Computed values

r2SCAN+SOC gives the GaZnSr (112̄0) surface (space group P6₃/mmc) (9.1 Å film) an E_vac − EF of 3.38 eV. r²SCAN gives the Se_S defect in Sc₄SbS₂ (space group P2₁/m) (1 in 8) a density of electronic states g(E) within roughly 0.4 eV on either side of the Fermi level of 0.551 states/eV per atom.